formula, symmetry, system, theory, remark, surface formation energy [J/m2]
HfNb2IrO8, Cmmm, "(010) surface, thickness t = 10.2 Å", MACE-MPA-0 (machine-learned potential), -, 0.8
CdSn4Te5, I4/mmm, "(100) surface, thickness t = 8.8 Å", HSE06, doubtful: it includes the strain energy of another functional's geometry, 0.2
HfTiNiSi2, I-4m2, "(100) surface, thickness t = 9.5 Å", GAM, doubtful: it includes the strain energy of another functional's geometry, 1.9
Ga3AlBAs5, Imm2, "(100) surface, 7.7 Å film", r2SCAN, -, 0.7
TiNbCAs, P-6m2, "(11-20) surface, thickness t = 4.9 Å", optB88-vdW, doubtful: it includes the strain energy of another functional's geometry, 2.3
Y2PtTe, R-3m, "(11-20) surface, thickness t = 4.1 Å", r2SCAN+D3(BJ), -, 1.1
MgS2, Pa-3, "(110) surface, thickness t = 8.6 Å", PBEsol, -, 0.8
BaZn2Bi2, P-3m1, "(10-11) surface, 7.2 Å film", optPBE-vdW, doubtful: it includes the strain energy of another functional's geometry, 0.3